Computed values

crystal  symmetry  method  remark  energy change from FM to the most stable non-FM ordering [meV per magnetic atom]
La₉O₉(O₃)(O₂)₄  Cm, monoclinic  r2SCAN  the magnetic order is undecided  -1
Zn₈FeGa₃O₉N₃  P1, triclinic  r2SCAN  the magnetic order is undecided  -1
CdCoS2  Pna21  r²SCAN+rVV10  -  -111
Mn₂InSbO₆  P1̄, triclinic  r²SCAN+U  -  -13
Mn₅O₈  R3̄m, rhombohedral  r²SCAN+U  -  3
NiPt4Ga2  Ibam  r2SCAN  the magnetic order is undecided  1
LiMg₂AlV₄O₈  C222, orthorhombic  r²SCAN+U  -  -252
MnIrTe  F-43m  r2SCAN  -  19
MoCd₇As₁₆  I222, orthorhombic  r²SCAN+rVV10  -  -2.5
cubic BaFeO3  Pm-3m  r²SCAN+U  -  76.5
Co₂TaTe₂  Pnma, orthorhombic  r²SCAN+rVV10  -  -20
NiMn₂TiO₆  R3̄, rhombohedral  r²SCAN+U  -  -33
L12 NbCo₃  Pm3̄m, cubic  r2SCAN  -  24
VBe₂C₂  P3̄m1, trigonal  r2SCAN  -  -6
GaCrMo₂O₈  Immm, orthorhombic  r²SCAN+U  -  2
FeNi12OsZn2  P4/mmm  r2SCAN  -  13
Y₂Co₂O₇  Fd3̄m, cubic  r2SCAN  -  -9
Fe2Co4NiAl3  R-3m  r2SCAN  -  26
K₂NaSrCaY₃Mn₄O₁₆  P1̄, triclinic  r2SCAN  the magnetic order is undecided  -1
NbV2O6  Pc  r²SCAN+U  -  5
KGdH₄  Pnma, orthorhombic  r2SCAN  -  -5
CuTa₁₆Mo₇O₄₈  P1, triclinic  r²SCAN+U  the magnetic order is undecided  -6
Gd₇Cu₁₆TaO₃₂  C2, monoclinic  r²SCAN+U  the magnetic order is undecided  1
copper(II) hydrogen sulfate  P2₁/c, monoclinic  r²SCAN+U+rVV10  the magnetic order is undecided  0.0
Gd2LuTiO5N  Cmc21  r2SCAN  the magnetic order is undecided  -1
Eu3Sc4O9  R3  r2SCAN  -  4
YPu₂  P6/mmm, hexagonal  r2SCAN  -  -96
SRO  Pnma, orthorhombic  r2SCAN  -  -21
Co₇Te₃O₂₀  P2/m, monoclinic  r²SCAN+U  -  304.4
VWO₅  P1̄, triclinic  r²SCAN+U  the magnetic order is undecided  0.0
Sr₂LaCuNi₂Te₂O₁₂  P2₁, monoclinic  r²SCAN+U  -  -15.8
Ni₃MnO₆  R3, rhombohedral  r²SCAN+U  -  -28